Formula	Symmetry	Case	Method	Remark	Result
NbTaPtTe6	#8	under biaxial strain of +3% in the (001) plane, other dimensions fixed	r2SCAN+rVV10	-	mean nearest-neighbour distance 2.721 Å; d_min(Te–first shell) 2.617 Å; longest Te–X distance (X = first-shell neighbor) 2.955 Å
C18H12N2S2	#2	pressure: 4 GPa	r2SCAN+D3(BJ)	-	mean nearest-neighbour distance 1.179 Å
Pb3Mg2S3Se2	#44	under biaxial strain of +2% in the (001) plane, other dimensions fixed	HSE	-	mean nearest-neighbour distance 2.773 Å; d_min(Pb–first shell) 2.826 Å; longest Pb–X distance (X = first-shell neighbor) 3.216 Å
Ni2PtCo3	#10	+2.25% [010] uniaxial strain, lateral dimensions fixed	GGA-PBEsol	-	mean nearest-neighbour distance 2.450 Å; d_min(Co–first shell) 2.404 Å; longest Co–X distance (X = first-shell neighbor) 2.601 Å
GaYAg2GeO6	#5	lattice fixed to that of Ag2InGaGeO6	r²SCAN	-	mean nearest-neighbour distance 1.973 Å; mean bond length between the Y site and its 6 nearest neighbours 2.230 Å
CrVMoN3	P3m1	on the lattice of CrVZrN3	GGA-PBEsol	doubtful	mean nearest-neighbour distance 2.094 Å; mean bond length between the Mo site and its 6 nearest neighbours 2.182 Å
vacancy-ordered double perovskite Cs2TeBr6	-	+1.5% [001] uniaxial strain, lateral dimensions fixed	HSE	-	mean nearest-neighbour distance 2.986 Å; d_min(Br–first shell) 2.704 Å; longest Br–X distance (X = first-shell neighbor) 2.708 Å
Ge2SeTe	-	2D sheet, isotropic in-plane strain of +0.75%	GGA-PBEsol	-	mean nearest-neighbour distance 2.596 Å; out-of-plane distance between the outermost atoms 2.825 Å; d_min(Se–first shell) 2.493 Å; longest Se–X distance (X = first-shell neighbor) 2.685 Å
Mo2TiZrSi2	#31	lattice fixed to that of HfZrMo2Si2	r²SCAN	-	mean nearest-neighbour distance 2.593 Å; mean bond length between the Ti site and its 9 nearest neighbours 2.869 Å
TiHfSSe2Te	#6	-	r2SCAN+D3(BJ)	doubtful: the cell's symmetry or starting geometry may have kept it from a lower structure	mean nearest-neighbour distance 2.561 Å; d_min(Hf–first shell) 2.506 Å; longest Hf–X distance (X = first-shell neighbor) 2.867 Å
WFeO4Cl	#59	AFM ↑↑↓↓	rev-vdW-DF2	-	mean nearest-neighbour distance 1.877 Å
Co6UGe6	#191	+2.4% [11-20] uniaxial strain, lateral dimensions fixed	GGA-PBEsol	-	mean nearest-neighbour distance 2.448 Å; d_min(Co–first shell) 2.424 Å; longest Co–X distance (X = first-shell neighbor) 2.678 Å
HgCd2MgSTe3	#6	lattice fixed to that of MgZn2HgSTe3	r²SCAN	-	mean nearest-neighbour distance 2.589 Å; mean distance between the Cd site and its first-shell neighbors 2.669 Å
4H-Ag	P63/mmc	-3% uniaxial strain along [0001], other dimensions held	r²SCAN	doubtful: the k-mesh, or the interpolation on it, may be too coarse	mean nearest-neighbour distance 2.859 Å; d_min(Ag–first shell) 2.859 Å; longest Ag–X distance (X = first-shell neighbor) 2.891 Å
MgGa2HfO6	R3	+3% uniaxial strain along [0001], other dimensions held	HSE	-	mean nearest-neighbour distance 1.954 Å; d_min(Mg–first shell) 2.082 Å; longest Mg–X distance (X = first-shell neighbor) 2.152 Å
GaCoCu2Se4	#42	120-degree spiral spin configuration	GGA-PBEsol	-	mean nearest-neighbour distance 2.340 Å